Simulation summary

Na₃Mn₂InS₆ (space group P1̄) by r2SCAN shifted to the HSE06 gap => long-wavelength refractive index 2.59, ε_∞ 6.69, refractive index n (λ = 589 nm) 2.79, optical birefringence (λ → ∞) 0.573, Δn at 589 nm 1.023, photon energy hν at the 1 per micron onset of direct absorption 1.75 eV
K₂PtCl₃F (space group Amm2) by r2SCAN+rVV10 shifted to the HSE06 gap => long-wavelength refractive index 1.74, ε_∞ 3.03, refractive index n (λ = 589 nm) 1.77, optical birefringence (λ → ∞) 0.159, Δn at 589 nm 0.171, Abbe's number 34
MgSb₂O₆ (space group P4₂/mnm) by r2SCAN shifted to the HSE06 gap => long-wavelength refractive index 1.89, ε_∞ 3.58, refractive index n (λ = 589 nm) 1.92, optical birefringence (λ → ∞) 0.081, Δn at 589 nm 0.080, Abbe's number 37 [experimental value: refractive index = 1.885 (bystromite, at 589 nm)]
AgNi₂IO₆ (space group R3) by r2SCAN+U shifted to the HSE06 gap => long-wavelength refractive index 2.15, ε_∞ 4.61, refractive index n (λ = 589 nm) 2.28, optical birefringence (λ → ∞) 0.007, Δn at 589 nm 0.008, photon energy hν at the 1 per micron onset of direct absorption 2.44 eV
AcI₂F (space group R3m) by r2SCAN+rVV10 shifted to the HSE06 gap => long-wavelength refractive index 2.01, ε_∞ 4.03, refractive index n (λ = 589 nm) 2.06, optical birefringence (λ → ∞) 0.055, Δn at 589 nm 0.061, Abbe's number 25
Zn₂HfO₄ (space group C2/m) by r2SCAN shifted to the HSE06 gap => long-wavelength refractive index 1.90, ε_∞ 3.62, refractive index n (λ = 589 nm) 1.93, optical birefringence (λ → ∞) 0.054, Δn at 589 nm 0.056, Abbe's number 39
RbPuCl₆ (space group P3̄1c) by r2SCAN+rVV10 shifted to the HSE06 gap => long-wavelength refractive index 1.86, ε_∞ 3.45, refractive index n (λ = 589 nm) 1.97, optical birefringence (λ → ∞) 0.020, Δn at 589 nm 0.028, photon energy hν at the 1 per micron onset of direct absorption 2.70 eV
ZnMnF₅ (space group P2₁/c) by r2SCAN+U shifted to the HSE06 gap => long-wavelength refractive index 1.56, ε_∞ 2.44, refractive index n (λ = 589 nm) 1.58, optical birefringence (λ → ∞) 0.113, Δn at 589 nm 0.126, Abbe's number 38
AsO₂ (space group P1̄) by r2SCAN+rVV10 shifted to the HSE06 gap => long-wavelength refractive index 1.91, ε_∞ 3.64, refractive index n (λ = 589 nm) 1.95, optical birefringence (λ → ∞) 0.145, Δn at 589 nm 0.162, Abbe's number 33
RbHgCl₂F (space group P2₁/m) by r2SCAN+rVV10 shifted to the HSE06 gap => long-wavelength refractive index 1.77, ε_∞ 3.15, refractive index n (λ = 589 nm) 1.81, optical birefringence (λ → ∞) 0.113, Δn at 589 nm 0.121, Abbe's number 28
Rb₃Mn₂I₂Br₅ (space group I4/mmm) by r2SCAN+U+rVV10 shifted to the HSE06 gap => long-wavelength refractive index 1.85, ε_∞ 3.44, refractive index n (λ = 589 nm) 1.90, optical birefringence (λ → ∞) 0.022, Δn at 589 nm 0.026, Abbe's number 25
Li2GeO3 (space group C2/m) by r2SCAN shifted to the HSE06 gap => long-wavelength refractive index 1.78, ε_∞ 3.16, refractive index n (λ = 589 nm) 1.80, optical birefringence (λ → ∞) 0.036, Δn at 589 nm 0.038, Abbe's number 64 [experimental value: Li2GeO3 (orthorhombic, Cmc21): refractive index = 1.73 (at 589 nm)]
PdTaF₆ (space group C2/m) by r2SCAN+rVV10 shifted to the HSE06 gap => long-wavelength refractive index 1.62, ε_∞ 2.64, refractive index n (λ = 589 nm) 1.65, optical birefringence (λ → ∞) 0.025, Δn at 589 nm 0.035, Abbe's number 34
LiBaClF₂ (space group Cmcm) by r2SCAN shifted to the HSE06 gap => long-wavelength refractive index 1.62, ε_∞ 2.62, refractive index n (λ = 589 nm) 1.63, optical birefringence (λ → ∞) 0.027, Δn at 589 nm 0.029, Abbe's number 61
Ba₂GeTe₃ (space group C2/c) by r2SCAN+rVV10 shifted to the HSE06 gap => long-wavelength refractive index 2.77, ε_∞ 7.68, refractive index n (λ = 589 nm) 3.18, optical birefringence (λ → ∞) 0.280, Δn at 589 nm 0.468, photon energy hν at the 1 per micron onset of direct absorption 2.67 eV
Cs4Mg3H10 (space group Cmce) by r2SCAN shifted to the HSE06 gap => long-wavelength refractive index 1.78, ε_∞ 3.15, refractive index n (λ = 589 nm) 1.82, optical birefringence (λ → ∞) 0.010, Δn at 589 nm 0.010, Abbe's number 24
C4H8CdCl2N8 (space group P21/c) by r2SCAN+rVV10 shifted to the HSE06 gap => long-wavelength refractive index 1.76, ε_∞ 3.10, refractive index n (λ = 589 nm) 1.79, optical birefringence (λ → ∞) 0.380, Δn at 589 nm 0.414, Abbe's number 33
LaAlMoO6 (space group P312) by r2SCAN shifted to the HSE06 gap => long-wavelength refractive index 2.15, ε_∞ 4.61, refractive index n (λ = 589 nm) 2.23, optical birefringence (λ → ∞) 0.019, Δn at 589 nm 0.016, Abbe's number 19
LiSi₂N₃ (space group Cmc2₁) by r2SCAN shifted to the HSE06 gap => long-wavelength refractive index 1.96, ε_∞ 3.84, refractive index n (λ = 589 nm) 1.99, optical birefringence (λ → ∞) 0.026, Δn at 589 nm 0.029, Abbe's number 51
C₁₁H₉CdN₇O₄ (space group P1̄) by r2SCAN+rVV10 shifted to the HSE06 gap => long-wavelength refractive index 1.80, ε_∞ 3.25, refractive index n (λ = 589 nm) 1.85, optical birefringence (λ → ∞) 0.378, Δn at 589 nm 0.423, Abbe's number 21
K₃PtH₅ (space group P4/mbm) by r2SCAN shifted to the HSE06 gap => long-wavelength refractive index 1.78, ε_∞ 3.16, refractive index n (λ = 589 nm) 1.83, optical birefringence (λ → ∞) 0.016, Δn at 589 nm 0.008, Abbe's number 20
CsKNaH₃ (space group P2₁/m) by r2SCAN shifted to the HSE06 gap => long-wavelength refractive index 1.67, ε_∞ 2.80, refractive index n (λ = 589 nm) 1.72, optical birefringence (λ → ∞) 0.009, Δn at 589 nm 0.010, Abbe's number 18
cubic K₃Bi by r2SCAN shifted to the HSE06 gap with spin–orbit coupling => long-wavelength refractive index 2.96, ε_∞ 8.74, refractive index n (λ = 589 nm) 3.35, photon energy hν at the 1 per micron onset of direct absorption 0.48 eV, calculated energy difference ΔE (absorption onset minus band gap) 0.10 eV, photon energy hν at the 10 per micron onset of direct absorption 1.67 eV
RbHg₂I (space group Cmcm) by r2SCAN+rVV10 shifted to the HSE06 gap => long-wavelength refractive index 2.62, ε_∞ 6.84, refractive index n (λ = 589 nm) 3.79, optical birefringence (λ → ∞) 0.242, Δn at 589 nm 1.441, photon energy hν at the 1 per micron onset of direct absorption 2.05 eV